{"formula": "RbKPdBr3Cl", "sg": "Pm", "xc": "PET-MAD-S 1.6 (machine-learned potential)", "Hill shear modulus [GPa]": 7.77, "polycrystalline Young's modulus (Hill) [GPa]": 19.27, "ω_max(Γ) of the simulation cell [cm-1]": 292.9, "RbKPdBr₄–RbKPdCl₄ mixing energy (Pmmm endmembers as reference) [meV per atom]": -0.025, "Poisson's ratio from the Hill-averaged bulk and shear moduli": 0.241, "longitudinal acoustic velocity (polycrystalline average) [km/s]": 2.549}
{"formula": "Al₃GaIn₂P₄Sb₂", "sg": "Cm", "xc": "PET-OMat-S (machine-learned potential)", "Hill shear modulus [GPa]": 30.59, "polycrystalline Young's modulus (Hill) [GPa]": 77.94, "ω_max(Γ) of the simulation cell [cm-1]": 400.1, "InGa₂P₂Sb–InAl₂P₂Sb mixing energy (Cm endmembers as reference) [meV per atom]": 0.566, "Poisson's ratio from the Hill-averaged bulk and shear moduli": 0.274, "Vickers hardness predicted by an empirical model [GPa]": 4.619}
{"formula": "CaO₂Sr", "sg": "R3̄m", "xc": "rigid-ion Morse (force field)", "Hill shear modulus [GPa]": 52.00, "polycrystalline Young's modulus (Hill) [GPa]": 132.0, "elastic tensor component C11 [GPa]": 158.9, "elastic tensor component C12 [GPa]": 54.12, "elastic tensor component C13 [GPa]": 70.97, "elastic tensor component C33 [GPa]": 147.1}
{"formula": "As₂Pt", "sg": "C2/c", "xc": "DFT-PBEsol", "Hill shear modulus [GPa]": 52.75, "polycrystalline Young's modulus (Hill) [GPa]": 135.3, "Poisson's ratio from the Hill-averaged bulk and shear moduli": 0.282, "longitudinal acoustic velocity (polycrystalline average) [km/s]": 4.223, "polycrystalline transverse sound velocity [km/s]": 2.326}
{"formula": "Ba₂InSn₃", "sg": "Cm", "xc": "PET-OMat-S (machine-learned potential)", "Hill shear modulus [GPa]": 14.63, "polycrystalline Young's modulus (Hill) [GPa]": 37.72, "Poisson's ratio from the Hill-averaged bulk and shear moduli": 0.289, "longitudinal acoustic velocity (polycrystalline average) [km/s]": 2.878, "polycrystalline transverse sound velocity [km/s]": 1.567, "Debye temperature from elastic constants [K]": 159.6}
{"formula": "Sc4N2O3", "sg": "C2/m", "xc": "DFT-PBEsol", "Hill shear modulus [GPa]": 81.67, "polycrystalline Young's modulus (Hill) [GPa]": 208.1, "Poisson's ratio from the Hill-averaged bulk and shear moduli": 0.274, "longitudinal acoustic velocity (polycrystalline average) [km/s]": 8.233, "polycrystalline transverse sound velocity [km/s]": 4.591}
{"formula": "C₄VW₃", "sg": "Cmm2", "xc": "PET-MAD-S 1.6 (machine-learned potential)", "Hill shear modulus [GPa]": 247.4, "polycrystalline Young's modulus (Hill) [GPa]": 587.5, "Poisson's ratio from the Hill-averaged bulk and shear moduli": 0.187, "longitudinal acoustic velocity (polycrystalline average) [km/s]": 6.961, "polycrystalline transverse sound velocity [km/s]": 4.318, "Debye temperature from elastic constants [K]": 654.1}
{"formula": "FrCs3Br4Cl4", "sg": "Amm2", "xc": "DFT (r2SCAN)", "Hill shear modulus [GPa]": 4.63, "polycrystalline Young's modulus (Hill) [GPa]": 11.91, "ω_max(Γ) of the simulation cell [cm-1]": 237.0, "FrBrCl–CsBrCl mixing energy (C2/m endmembers as reference) [meV per atom]": 0.657, "Poisson's ratio from the Hill-averaged bulk and shear moduli": 0.285, "longitudinal acoustic velocity (polycrystalline average) [km/s]": 2.090}
{"formula": "Cd₂Hg₂SSe₃", "sg": "P3m1", "xc": "MACE-MPA-0 (machine-learned potential)", "Hill shear modulus [GPa]": 13.16, "polycrystalline Young's modulus (Hill) [GPa]": 35.63, "elastic tensor component C11 [GPa]": 58.15, "elastic tensor component C12 [GPa]": 34.11, "elastic tensor component C13 [GPa]": 27.59, "elastic tensor component C33 [GPa]": 71.94}
{"formula": "SSc₂Te₂", "sg": "C2/c", "xc": "PET-OMAD-S (machine-learned potential)", "Hill shear modulus [GPa]": 33.54, "polycrystalline Young's modulus (Hill) [GPa]": 81.39, "ω_max(Γ) of the simulation cell [cm-1]": 289.3, "Sc₂S₃–Sc₂Te₃ mixing energy (C2/c endmembers as reference) [meV per atom]": 41.3, "Poisson's ratio from the Hill-averaged bulk and shear moduli": 0.213, "longitudinal acoustic velocity (polycrystalline average) [km/s]": 4.294}
{"formula": "Ba2ScO4", "sg": "I4/mmm", "xc": "SevenNet-0 (machine-learned potential)", "Hill shear modulus [GPa]": 36.93, "polycrystalline Young's modulus (Hill) [GPa]": 96.91, "elastic tensor component C11 [GPa]": 151.7, "elastic tensor component C12 [GPa]": 46.36, "elastic tensor component C13 [GPa]": 54.99, "elastic tensor component C33 [GPa]": 157.7}
{"formula": "MoPt2Zn", "sg": "P4/mmm", "xc": "PET-OMat-S (machine-learned potential)", "Hill shear modulus [GPa]": 86.47, "polycrystalline Young's modulus (Hill) [GPa]": 227.4, "elastic tensor component C11 [GPa]": 367.9, "elastic tensor component C12 [GPa]": 109.6, "elastic tensor component C13 [GPa]": 158.5, "elastic tensor component C33 [GPa]": 264.9}
{"formula": "GeSSnTe", "sg": "R3m", "xc": "MACE-MPA-0 (machine-learned potential)", "Hill shear modulus [GPa]": 14.55, "polycrystalline Young's modulus (Hill) [GPa]": 38.30, "elastic tensor component C11 [GPa]": 66.63, "elastic tensor component C12 [GPa]": 24.27, "elastic tensor component C13 [GPa]": 25.73, "elastic tensor component C33 [GPa]": 38.87}
{"formula": "Be₂N₃SbSi₂", "sg": "C2", "xc": "PET-OMAD-S (machine-learned potential)", "Hill shear modulus [GPa]": 53.76, "polycrystalline Young's modulus (Hill) [GPa]": 134.2, "Poisson's ratio from the Hill-averaged bulk and shear moduli": 0.248, "longitudinal acoustic velocity (polycrystalline average) [km/s]": 6.646, "polycrystalline transverse sound velocity [km/s]": 3.849, "Debye temperature from elastic constants [K]": 532.6}
{"formula": "Ba₂Cu₃S₅", "sg": "Cmmm", "xc": "MACE-MPA-0 (machine-learned potential)", "Hill shear modulus [GPa]": 14.16, "polycrystalline Young's modulus (Hill) [GPa]": 38.75, "Poisson's ratio from the Hill-averaged bulk and shear moduli": 0.369, "longitudinal acoustic velocity (polycrystalline average) [km/s]": 3.995, "polycrystalline transverse sound velocity [km/s]": 1.822, "Debye temperature from elastic constants [K]": 210.9}
{"formula": "CsLi2As", "sg": "R-3m", "xc": "PET-MAD-S 1.6 (machine-learned potential)", "Hill shear modulus [GPa]": 13.71, "polycrystalline Young's modulus (Hill) [GPa]": 33.34, "elastic tensor component C11 [GPa]": 64.47, "elastic tensor component C12 [GPa]": 7.31, "elastic tensor component C13 [GPa]": 2.05, "elastic tensor component C33 [GPa]": 33.97}
{"formula": "ZrCdAg2", "sg": "I-4m2", "xc": "PET-OMAD-S (machine-learned potential)", "Hill shear modulus [GPa]": 27.32, "polycrystalline Young's modulus (Hill) [GPa]": 75.53, "elastic tensor component C11 [GPa]": 171.7, "elastic tensor component C12 [GPa]": 46.74, "elastic tensor component C13 [GPa]": 102.7, "elastic tensor component C33 [GPa]": 116.6}
{"formula": "AgBaGa₂In", "sg": "Imm2", "xc": "MACE-MPA-0 (machine-learned potential)", "Hill shear modulus [GPa]": 19.54, "polycrystalline Young's modulus (Hill) [GPa]": 50.21, "Poisson's ratio from the Hill-averaged bulk and shear moduli": 0.285, "longitudinal acoustic velocity (polycrystalline average) [km/s]": 3.154, "polycrystalline transverse sound velocity [km/s]": 1.731, "Debye temperature from elastic constants [K]": 195.3}
{"formula": "Ti4GaGeN2", "sg": "P-6m2", "xc": "PET-OMat-S (machine-learned potential)", "Hill shear modulus [GPa]": 90.65, "polycrystalline Young's modulus (Hill) [GPa]": 227.0, "elastic tensor component C11 [GPa]": 256.1, "elastic tensor component C12 [GPa]": 85.97, "elastic tensor component C13 [GPa]": 111.7, "elastic tensor component C33 [GPa]": 241.6}
{"formula": "Al₅InN₆", "sg": "R3", "xc": "DFT-PBEsol", "Hill shear modulus [GPa]": 104.8, "polycrystalline Young's modulus (Hill) [GPa]": 265.2, "elastic tensor component C11 [GPa]": 344.4, "elastic tensor component C12 [GPa]": 129.8, "elastic tensor component C13 [GPa]": 103.9}
{"formula": "LaYGa2Si2", "sg": "P-3m1", "xc": "PET-OMat-S (machine-learned potential)", "Hill shear modulus [GPa]": 49.11, "polycrystalline Young's modulus (Hill) [GPa]": 119.1, "elastic tensor component C11 [GPa]": 148.8, "elastic tensor component C12 [GPa]": 46.61, "elastic tensor component C13 [GPa]": 41.76, "elastic tensor component C33 [GPa]": 86.84}
{"formula": "wolframite-type ScNbO4", "sg": "P2/c", "xc": "DFT-PBEsol", "Hill shear modulus [GPa]": 65.37, "polycrystalline Young's modulus (Hill) [GPa]": 174.3, "Poisson's ratio from the Hill-averaged bulk and shear moduli": 0.333, "longitudinal acoustic velocity (polycrystalline average) [km/s]": 7.347, "polycrystalline transverse sound velocity [km/s]": 3.673, "Debye temperature from elastic constants [K]": 543.0}
{"formula": "In6SbAs5", "sg": "Cm", "xc": "PET-MAD-S 1.6 (machine-learned potential)", "Hill shear modulus [GPa]": 23.58, "polycrystalline Young's modulus (Hill) [GPa]": 60.76, "Poisson's ratio from the Hill-averaged bulk and shear moduli": 0.288, "Vickers hardness predicted by an empirical model [GPa]": 3.561, "longitudinal acoustic velocity (polycrystalline average) [km/s]": 3.800, "polycrystalline transverse sound velocity [km/s]": 2.073}
{"formula": "AuC₂GeHf₄", "sg": "P6̄m2", "xc": "PET-OMAD-S (machine-learned potential)", "Hill shear modulus [GPa]": 75.71, "polycrystalline Young's modulus (Hill) [GPa]": 195.4, "elastic tensor component C11 [GPa]": 254.5, "elastic tensor component C12 [GPa]": 94.50, "elastic tensor component C13 [GPa]": 107.5, "elastic tensor component C33 [GPa]": 271.4}